DFT results

According to r2SCAN meta-GGA, Zr3Nb2Ga3B (P63/mcm) has a D_calc of 7.32 g/cm³, an energy relative to competing phases of 55 meV/atom, a cohesive energy of 5.59 eV atom⁻¹ and an electronic DOS g(EF) of 0.74 per eV per atom.